First-principles data

crystal  symmetry  system  functional  quadrupole coupling eQVzz/h of ²⁷Al [MHz]  net spin on the atom (in its Voronoi cell) [electrons]
α-aluminum oxide  -  vacant aluminum site (Vac_Al), charge -2, spin 1/2, about C1 symmetry, nucleus: Al with 6 O at 1.84 to 1.99 Å, 1.99 Å from the atom with the most spin  PBEsol on HSE06 geometries  3.32  -0.004
wurtzite AlN  P63mc  vacancy of Al, charge -2, spin 1/2, about Cs symmetry, nucleus: Al with 4 N at 1.80 to 1.93 Å, 4.98 Å from the atom with the most spin, mean of 2 alike  DD-PBE0 on HSE06 geometries  -9.88  0.001